{"compound": "Ag1 Al1 Be1 Mg1 Te4", "space_group": "I-4, no. 82", "system": "temperature: 300, carriers: holes, doping: 19", "method": "DFT (r2SCAN)", "ratio of the best axis's peak power factor with holes at 300 K by AMSET to the worst axis's at that doping": 1.2, "peak figure of merit with holes at 300 K for an assumed lattice": 0.40, "holes' deformation potential [eV]": 1.1, "electronic permittivity, as AMSET was given it": 6.7, "static permittivity, as AMSET was given it": 8.8, "polar phonon's effective energy [meV]": 35}